{"formula": "Lu5Fe2B7", "sg": "Cmmm", "xc": "PBE", "net magnetization [μB per atom]": 0.0}
{"formula": "AgFeInF6", "sg": "P321", "xc": "PBE+U", "maximum site-projected spin moment [Bohr magnetons]": 3.790}
{"formula": "InBNAs", "sg": "R3m", "xc": "PBE+D3(BJ)", "computed band gap [eV]": 0.0}
{"formula": "GaInN4Sc2", "sg": "Pmm2", "case": "(001) biaxial strain, ε = +1%", "xc": "PBE", "d_max from Ga to its first coordination shell [angstrom]": 2.300, "out-of-plane strain normal to (001) [%]": -0.519}
{"formula": "CN2Ta3", "sg": "C2/m", "case": "-1% strain applied along the [100] axis", "xc": "PBEsol", "V/N [Å3/atom]": 11}
{"formula": "IrRu3", "sg": "Pmm2", "case": "under biaxial strain of +1.5% in the (010) plane, other dimensions fixed", "xc": "r2SCAN", "computed band gap [eV]": 0.0}
{"formula": "AuCoIn", "sg": "P63/mmc", "xc": "SevenNet-l3i5 (machine-learned potential)", "V/N [Å3/atom]": 17}
{"formula": "MoN3W2", "sg": "P-6m2", "case": "-3% strain applied along the [1-100] axis", "xc": "LAK", "mean density of states in a window of roughly ±0.2 eV centred on EF [states/eV per atom]": 0.518}
{"formula": "AuCl6Cs2Sb", "sg": "P4/mmm", "case": "P = 2 GPa", "xc": "PBEsol", "lattice parameter along the a axis [angstrom]": 5.161, "c lattice constant [angstrom]": 10.62, "mass per unit volume [g/cm3]": 4.681, "average nearest-neighbour interatomic distance [angstrom]": 2.764, "shortest Cl–neighbor distance in the first coordination shell [angstrom]": 2.580, "d_max from Cl to its first coordination shell [angstrom]": 2.717}
{"formula": "Ga2SSe", "case": "atomically thin sheet", "xc": "LDA", "computed min. direct gap [eV]": 2.200}
{"formula": "As5Ga4In", "sg": "I-4", "xc": "LDA", "remark": "doubtful: the gap is so narrow that the bands may be crossed or inverted", "computed min. direct gap [eV]": 0.030, "observed": "Ga0.8In0.2As (alloy, F-43m): band gap = 1.13 eV (film, 300 K, direct; epitaxial single crystal on (100) GaAs, n = 1e17-1e18 cm-3, electroreflectance)"}
{"formula": "CaMn2Pb2", "sg": "I4/mmm", "xc": "PBE", "remark": "not the ground state", "mass per unit volume [g/cm3]": 7.375, "average nearest-neighbour interatomic distance [angstrom]": 2.914, "lattice parameter along the a axis [angstrom]": 4.505, "c lattice constant [angstrom]": 12.52, "average nearest-neighbor distance at the 5-coordinate Pb site [angstrom]": 2.822}